We ran DFT-PBEsol on a neutral Si-site vacancy (V(Si)) (site 1 of 2) in GeSi3O8 [P2/m, monoclinic] (supercell size: 48 atoms, reference: pure elements) and found that its formation energy is 14.38 eV.